Simulation summary

When the (V_O + H_i) complex in hafnon (hafnium silicate) (charge 0, spin 1/2, about Cs symmetry, nucleus: O with 1 Si at 1.62 Å and 2 Hf at 2.10 to 2.24 Å, 4.41 Å from the atom with the most spin, mean of 2 alike) is calculated with DD-PBE0 on HSE06 geometries (remark: this charge is never the stable one), the ¹⁷O Fermi contact term is -22.0 MHz, the axial component of the ¹⁷O hyperfine tensor, (A∥ − A_iso)/2 is -2.53 MHz, the nuclear quadrupole coupling constant of ¹⁷O is 2.62 MHz and the site spin magnetisation (Voronoi-cell integration) is 0.017 electrons.